Q: What does PBEsol give for orthorhombic MgCd3Hf4Bi4 in Amm2, no. 38?
A: The calculated Eg is 0.00 eV.

Task: estimate the HSE06 result for V7Ag in Im-3m.
Answer: calculated Eg 0.00 eV

Task: estimate the PBEsol result for tetragonal RhNi6Cu in P4/mmm, no. 123.
Answer: calculated Eg 0.00 eV

Q: What does HSE06 give for tetragonal TiCoIrAl in P4222, no. 93 (at the lattice parameters of TiCoNiAl)?
A: The calculated Eg is 0.00 eV.

Q: What does HSE06 give for tetragonal PbGe4SiN8 in I-4, no. 82 (+0.8% [001] uniaxial strain)?
A: The calculated Eg is 2.66 eV.

Q: What does OFR2 give for rhombohedral Sc3VRu4 in R-3m, no. 166?
A: The calculated Eg is 0.00 eV.

Task: estimate the OFR2 result for rhombohedral KAgCl3 in R-3c, no. 167 ((0001) plane strained biaxially by +1.6%).
Answer: calculated Eg 0.00 eV

Task: estimate the HSE06 result for tetragonal Co2NiIn in P4/mmm, no. 123.
Answer: calculated Eg 0.00 eV